{"formula": "tetragonal BeTa2Ge2", "sg": "P4/mbm, No. 127", "xc": "DFT-PBEsol", "volume [Å³ per atom]": 15.2}
{"formula": "RbCuPdTe5", "sg": "P21/m", "xc": "DFT-r2SCAN", "volume [Å³ per atom]": 32.6}